First-principles data

Q: What does PW6B95-D3(BJ)//ωB97X-D3(BJ) give for an intermediate minimum on the potential energy surface for the gas-phase ligand exchange InH2Cl + BH3 → InH3 + BH2Cl (singlet, with both the old and the new bonds) (remark: not checked against measurements)?
A: The enthalpy at 298 K relative to the separated reactants is -87.4 kJ/mol.

Task: estimate the r²SCAN-D4//ωB97X-D3(BJ) result for the reactant-complex minimum on the gas-phase potential energy surface for the protolysis In(CH3)3 + CH3CH(CH3)OH → In(CH3CH(CH3)O)(CH3)2 + CH4 (singlet) (remark: not checked against measurements).
Answer: enthalpy at 298 K relative to the separated reactants -52.8 kJ/mol

Task: estimate the PW6B95-D3(BJ)//ωB97X-D3(BJ) result for an intermediate minimum on the potential energy surface for the gas-phase ligand exchange PtH(CH3)(CO)2 + SiH4 → PtH2(CO)2 + SiH3CH3 (singlet, whose only reacting bonds are the old Pt-C and the new Pt-H) (remark: not checked against measurements).
Answer: enthalpy at 298 K relative to the separated reactants 18.1 kJ/mol

Task: estimate the r²SCAN-D4//ωB97X-D3(BJ) result for the reactant-complex minimum on the gas-phase potential energy surface for the protolysis RuF5 + CH3CH(CH3)OH → Ru(CH3CH(CH3)O)F4 + HF (quartet) (remark: not checked against measurements).
Answer: enthalpy at 298 K relative to the separated reactants -175.3 kJ/mol

Q: What does PBE0-D3(BJ)//ωB97X-D3(BJ) give for the precursor complex in the gas-phase ligand metathesis of AlH(CH3)2 with SiCl(CH3)3 giving AlH(CH3)Cl and Si(CH3)4 (singlet) (remark: not checked against measurements)?
A: The enthalpy at 298 K relative to the separated reactants is -43.3 kJ/mol.

Task: estimate the r²SCAN-D4//ωB97X-D3(BJ) result for the reactant complex (RC) for the abstraction Hf(CH3O)4(g) + NH2(g) → Hf(CH3O)3(HCHO)(g) + NH3(g) (doublet) (remark: not checked against measurements).
Answer: enthalpy at 298 K relative to the separated reactants -49.9 kJ/mol

Q: What does PBE0-D3(BJ)//ωB97X-D3(BJ) give for the reactant complex of the gas-phase abstraction Cu(iPr-amd) + O → Cu(CH3CH(CH3)NC(CH3)NC(CH3)CH3) + OH (triplet; iPr-amd: N,N'-diisopropylacetamidinate) (remark: not checked against measurements)?
A: The enthalpy at 298 K relative to the separated reactants is -267.3 kJ/mol.

Q: What does PW6B95-D3(BJ)//ωB97X-D3(BJ) give for the reactant-side complex (gas-phase protolysis, W(OH)3Cl3 + H2O → W(OH)4Cl2 + HCl) (singlet) (remark: not checked against measurements)?
A: The enthalpy at 298 K relative to the separated reactants is -46.9 kJ/mol.

Q: What does ωB97M-V//ωB97X-D3(BJ) give for the reactant complex of the gas-phase reaction Mo(MeCp)(CO)2(NO) + SiH(OSiH3)3 → MoH(CO)2(NO) + Si(OSiH3)3(cyclo[C(CH3)CHCHCHCH]) (singlet; second reactant: a molecular model of a hydride; surface modeled: silica) (remark: not checked against measurements)?
A: The enthalpy at 298 K relative to the separated reactants is -26.2 kJ/mol.

Task: estimate the ωB97M-V//ωB97X-D3(BJ) result for the reactant-complex minimum on the gas-phase potential energy surface for the protolysis In(CH3)3 + HN(CH3)2 → In(N(CH3)2)(CH3)2 + CH4 (singlet) (remark: not checked against measurements).
Answer: enthalpy at 298 K relative to the separated reactants -78.3 kJ/mol

Q: What does ωB97M-V//ωB97X-D3(BJ) give for the product complex of the gas-phase ligand exchange Ti(N(CH3)2)2Cl2 + Al(CH3)3 → Ti(N(CH3)2)2(CH3)Cl + Al(CH3)2Cl (singlet) (remark: not checked against measurements)?
A: The enthalpy at 298 K relative to the separated reactants is -102.5 kJ/mol.

Task: estimate the ωB97M-V//ωB97X-D3(BJ) result for the reactant complex of the gas-phase protolysis In(CH3O)(CH3)2 + CH3OH → In(CH3O)2(CH3) + CH4 (singlet) (remark: not checked against measurements).
Answer: enthalpy at 298 K relative to the separated reactants -67.2 kJ/mol

Q: What does ωB97M-V//ωB97X-D3(BJ) give for the pre-reaction complex of the gas-phase oxidative addition CoCl2 + SiH2Cl2 → CoH(SiHCl2)Cl2 (quartet) (remark: not checked against measurements)?
A: The enthalpy at 298 K relative to the separated reactants is -37.2 kJ/mol.

Q: What does PBE0-D3(BJ)//ωB97X-D3(BJ) give for a reaction intermediate for the protolytic cleavage Mo(CH2CHCH2)4 + HCl → Mo(CH2CHCH2)3Cl + CH3CHCH2 (gas phase) (singlet, whose only reacting bonds are the old Mo-C and the new H-C) (remark: not checked against measurements)?
A: The enthalpy at 298 K relative to the separated reactants is 52.7 kJ/mol.

Q: What does PW6B95-D3(BJ)//ωB97X-D3(BJ) give for the pre-reaction complex of the gas-phase insertion RuF5 + SiF2 → Ru(SiF3)F4 (quartet) (remark: not checked against measurements)?
A: The enthalpy at 298 K relative to the separated reactants is -180.2 kJ/mol.

Task: estimate the ωB97M-V//ωB97X-D3(BJ) result for the post-reaction complex of the gas-phase protolysis HfF4 + HBr → HfBrF3 + HF (singlet) (remark: not checked against measurements).
Answer: enthalpy at 298 K relative to the separated reactants -13.9 kJ/mol

Task: estimate the PBE0-D3(BJ)//ωB97X-D3(BJ) result for the reactant complex of the gas-phase oxidative addition Rh(hfac)(CO) + SiH2Cl2 → Rh(SiH2Cl)(hfac)Cl(CO) (singlet; hfac: hexafluoroacetylacetonate) (remark: not checked against measurements).
Answer: enthalpy at 298 K relative to the separated reactants -92.2 kJ/mol

Q: What does ωB97M-V//ωB97X-D3(BJ) give for the reactant complex of the gas-phase protolysis Ir(Me-amd)(CO)2 + HCOOH → Ir(HCOO)(CO)2 + HMe-amd (singlet; HMe-amd: N,N'-dimethylacetamidine, Me-amd: N,N'-dimethylacetamidinate) (remark: not checked against measurements)?
A: The enthalpy at 298 K relative to the separated reactants is -40.3 kJ/mol.

Task: estimate the PBE0-D3(BJ)//ωB97X-D3(BJ) result for the reactant complex of the gas-phase oxidative addition Rh(acac) + HBr → RhH(acac)Br (triplet; acac: acetylacetonate) (remark: not checked against measurements; a ground state's spin is unsure).
Answer: enthalpy at 298 K relative to the separated reactants -64.3 kJ/mol

Task: estimate the ωB97M-V//ωB97X-D3(BJ) result for an intermediate of the gas-phase protolysis Ti(N(CH3)2)2Cl2 + N2H4 → Ti(N(CH3)2)2(NH2NH)Cl + HCl (singlet, whose only reacting bonds are the old H-N and the new Ti-N) (remark: not checked against measurements).
Answer: enthalpy at 298 K relative to the separated reactants -3.0 kJ/mol

Task: estimate the PBE0-D3(BJ)//ωB97X-D3(BJ) result for the reactant complex of the gas-phase protolysis Si(CH3)2(N(CH3)2)(OCH3) + CH3OH → Si(CH3)(N(CH3)2)(OCH3)2 + CH4 (singlet) (remark: not checked against measurements).
Answer: enthalpy at 298 K relative to the separated reactants -25.6 kJ/mol

Task: estimate the r²SCAN-D4//ωB97X-D3(BJ) result for an intermediate of the gas-phase oxidative addition Rh(EtCp)(CO) + CH4 → RhH(EtCp)(CH3)(CO) (singlet, with both the old and the new bonds) (remark: not checked against measurements).
Answer: enthalpy at 298 K relative to the separated reactants -51.2 kJ/mol

Task: estimate the ωB97M-V//ωB97X-D3(BJ) result for the reactant complex of the gas-phase oxidative addition NbCp(CO)3 + H2O → NbHCp(OH)(CO)3 (singlet) (remark: not checked against measurements).
Answer: enthalpy at 298 K relative to the separated reactants -74.8 kJ/mol

Q: What does r²SCAN-D4//ωB97X-D3(BJ) give for the product complex of the gas-phase protolysis Cu(P(CH3)3)Cp + HCl → Cu(P(CH3)3)Cl + CpH (singlet) (remark: not checked against measurements)?
A: The enthalpy at 298 K relative to the separated reactants is -99.5 kJ/mol.

Q: What does ωB97M-V//ωB97X-D3(BJ) give for the reactant complex of the gas-phase protolysis Rh(Me-amd)(CO)2 + N2H4 → Rh(NH2NH)(CO)2 + HMe-amd (singlet; HMe-amd: N,N'-dimethylacetamidine, Me-amd: N,N'-dimethylacetamidinate) (remark: not checked against measurements)?
A: The enthalpy at 298 K relative to the separated reactants is -22.9 kJ/mol.

Task: estimate the ωB97M-V//ωB97X-D3(BJ) result for the pre-reaction complex of the gas-phase oxidative addition Ru(CH2CHCH2)2 + SiH2Cl2 → Ru(CH2CHCH2)2(SiH2Cl)Cl (singlet) (remark: not checked against measurements).
Answer: enthalpy at 298 K relative to the separated reactants -164.4 kJ/mol

Task: estimate the PW6B95-D3(BJ)//ωB97X-D3(BJ) result for the product complex of the gas-phase abstraction Ti(N(CH3)2)3Cp + OH → Ti(CH3NCH2)(N(CH3)2)2Cp + H2O (doublet) (remark: not checked against measurements).
Answer: enthalpy at 298 K relative to the separated reactants -190.9 kJ/mol

Q: What does r²SCAN-D4//ωB97X-D3(BJ) give for the reactant complex of the gas-phase protolysis Ir(acac)(cod) + (CH3)3CNH2 → Ir((CH3)3CNH)(cod) + Hacac (singlet; Hacac: acetylacetone (enol), acac: acetylacetonate, cod: 1,5-cyclooctadiene) (remark: not checked against measurements)?
A: The enthalpy at 298 K relative to the separated reactants is -22.1 kJ/mol.

Q: What does ωB97M-V//ωB97X-D3(BJ) give for the reactant complex of the gas-phase abstraction Sb(N(CH3)2)3 + H → Sb(CH3NCH2)(N(CH3)2)2 + H2 (doublet) (remark: not checked against measurements)?
A: The enthalpy at 298 K relative to the separated reactants is -36.9 kJ/mol.

Q: What does ωB97M-V//ωB97X-D3(BJ) give for the post-reaction complex of the ligand exchange RuCl4 + AlI3 → RuCl3I + AlClI2 in the gas phase (singlet) (remark: not checked against measurements; a ground state's spin is unsure; spin-contaminated)?
A: The enthalpy at 298 K relative to the separated reactants is -124.7 kJ/mol.

Task: estimate the PW6B95-D3(BJ)//ωB97X-D3(BJ) result for an intermediate of the gas-phase ligand exchange MgCp2 + AlH3 → MgHCp + AlH2Cp (singlet, with both the old and the new bonds) (remark: not checked against measurements).
Answer: enthalpy at 298 K relative to the separated reactants -88.9 kJ/mol

Task: estimate the ωB97M-V//ωB97X-D3(BJ) result for the reactant-side complex (gas-phase protolysis, Al(CH3)Cl2 + HCl → AlCl3 + CH4) (singlet) (remark: not checked against measurements).
Answer: enthalpy at 298 K relative to the separated reactants -30.1 kJ/mol